Simulation summary

* C3 Ge1 Si4 [P-43m], Ga_Si center, Ga doping level: 12.5%: LDA density of states within about 0.4 eV of the Fermi level 0.200 states/eV per atom